DFT results

Q: What does r2SCAN meta-GGA give for the (10-11) surface of Rh3Al4 (R-3m) (10.7 Å film)?
A: The mean nearest-neighbour (NN) spacing is 2.469 Å, the slab thickness between the outermost nuclei is 9.544 Å and the min. internuclear distance is 2.420 Å.

Q: What does r2SCAN meta-GGA give for the (11-20) surface of BaPdP (P-6m2) (8.3 Å film)?
A: The mean nearest-neighbour (NN) spacing is 2.647 Å, the slab thickness between the outermost nuclei is 6.523 Å and the min. internuclear distance is 2.323 Å.

Q: What does HSE06 hybrid DFT give for the MgCd2Te3(110) surface (No. 36) (thickness t = 4.5 Å)?
A: The mean nearest-neighbour (NN) spacing is 2.743 Å, the slab thickness between the outermost nuclei is 3.723 Å and the min. internuclear distance is 2.731 Å.

Task: estimate the HSE06 hybrid DFT result for the Cs2SbOF5(100) surface (No. 107) (thickness t = 9.5 Å).
Answer: mean nearest-neighbour (NN) spacing 2.190 Å, slab thickness between the outermost nuclei 8.882 Å and min. internuclear distance 1.829 Å

Task: estimate the DFT (PBEsol) result for a thin (010)-oriented layer of La3In2 (ca. 7 Å thick, outermost indium exchanged for lead).
Answer: mean nearest-neighbour (NN) spacing 3.086 Å, thickness t measured between outermost atomic centres 6.780 Å and d_NN between a substituted site and the rest of the film 2.973 Å

Task: estimate the DFT (PBEsol) result for the In3Te(110) surface (No. 62) (thickness t = 8.8 Å).
Answer: mean nearest-neighbour (NN) spacing 3.002 Å, slab thickness between the outermost nuclei 6.551 Å and min. internuclear distance 2.948 Å

Q: What does HSE06 hybrid DFT give for the Cs2In2As2O(010) surface (No. 12) (thickness t = 6.5 Å)?
A: The mean nearest-neighbour (NN) spacing is 2.529 Å, the slab thickness between the outermost nuclei is 4.775 Å and the min. internuclear distance is 2.000 Å.

Task: estimate the r2SCAN meta-GGA result for the AgGa2AsSe2(100) surface (No. 119) (thickness t = 8.0 Å).
Answer: mean nearest-neighbour (NN) spacing 2.430 Å, slab thickness between the outermost nuclei 6.803 Å and min. internuclear distance 2.309 Å

Q: What does r2SCAN meta-GGA give for the (110) surface of Ti2MoAl (P4/mmm) (11.4 Å film)?
A: The mean nearest-neighbour (NN) spacing is 2.689 Å, the slab thickness between the outermost nuclei is 9.317 Å and the min. internuclear distance is 2.619 Å.

Q: What does DFT (PBEsol) give for a thin (11-20)-oriented layer of ScCu4P2 (~8 Å thick, indexed on the ordered crystal's axes, outermost Cu replaced by Co)?
A: The mean nearest-neighbour (NN) spacing is 2.315 Å, the thickness t measured between outermost atomic centres is 5.923 Å and the d_NN between a substituted site and the rest of the film is 2.232 Å.

Q: What does HSE06 hybrid DFT give for the Fe2HfF8(110) surface (No. 121) (thickness t = 3.5 Å)?
A: The mean nearest-neighbour (NN) spacing is 1.895 Å, the slab thickness between the outermost nuclei is 3.542 Å and the min. internuclear distance is 1.777 Å.

Q: What does r2SCAN meta-GGA give for the Co2AgCu2Al5(010) surface (No. 8) (thickness t = 4.0 Å)?
A: The mean nearest-neighbour (NN) spacing is 2.413 Å, the slab thickness between the outermost nuclei is 3.164 Å and the min. internuclear distance is 2.292 Å.

Q: What does DFT (PBEsol) give for a thin (110)-oriented layer of Mn4FePtNi4 (~9 Å thick, indexed on the ordered crystal's axes, outermost Mn replaced by Co)?
A: The mean nearest-neighbour (NN) spacing is 2.412 Å, the thickness t measured between outermost atomic centres is 7.851 Å and the d_NN between a substituted site and the rest of the film is 2.332 Å.

Q: What does r2SCAN meta-GGA give for the Sc2NiAs(010) surface (No. 38) (thickness t = 5.5 Å)?
A: The mean nearest-neighbour (NN) spacing is 2.550 Å, the slab thickness between the outermost nuclei is 3.950 Å and the min. internuclear distance is 2.445 Å.

Q: What does r2SCAN meta-GGA give for the TiRuRhIn(110) surface (No. 216) (thickness t = 8.8 Å)?
A: The mean nearest-neighbour (NN) spacing is 2.564 Å, the slab thickness between the outermost nuclei is 7.400 Å and the min. internuclear distance is 2.488 Å.

Q: What does r2SCAN meta-GGA give for the Nb2O2F3(001) surface (No. 15) (thickness t = 10.7 Å)?
A: The mean nearest-neighbour (NN) spacing is 1.962 Å, the slab thickness between the outermost nuclei is 12.06 Å and the min. internuclear distance is 1.833 Å.